We ran DFT-LDA on NbBi2O6 in Pbca (at 5 GPa) and found that its calculated band-gap energy is 0.00 eV.
We ran HSE06@PBE on Hf2SnGeO8 in Immm and found that its calculated band-gap energy is 3.81 eV.
We ran WC on BiOF in R-3m ((0001) biaxial strain, ε = -3.6%) and found that its calculated band-gap energy is 2.81 eV. Measurements on unstrained BiOF (P4/nmm) find a band gap of 3.4 eV.
We ran DFT (r2SCAN) on RbScPBr in R3m and found that its calculated band-gap energy is 2.42 eV.
When Sn4SSeTe6 in Pm (at the lattice parameters of Mo4SSeTe6) is calculated with hybrid DFT (HSE06) (remark: doubtful: the cells may differ in a second way, such as a distortion that only some of them made, so their differences needn't come from the stated change), the calculated band-gap energy is 0.00 eV.
When Ta2NbN3 in P-6 ((10-10) biaxial strain, ε = +0.5%) is calculated with DFT (PBEsol), the calculated band-gap energy is 0.00 eV.
When ScYAlN3 in I4mm is calculated with DFT (PBE), the calculated band-gap energy is 0.43 eV.
When LiH2OI in Cmcm is calculated with PBEsol+D3, the calculated band-gap energy is 3.80 eV.
We ran DFT (PBE) on BaPO3 in P21/c (uniaxial [100] strain of +3%, laterally clamped) and found that its calculated band-gap energy is 5.16 eV.
When SrSc2ZrO6 in P4/mmm (at the lattice parameters of SrSc2TiO6) is calculated with DFT (PBEsol), the calculated band-gap energy is 1.38 eV.
When V2Te3 in R-3 ((0001) biaxial strain, ε = +2%) is calculated with DFT (r2SCAN), the calculated band-gap energy is 0.00 eV.
We ran HSEsol on HfSnS4 in P-3m1 and found that its calculated band-gap energy is 1.62 eV.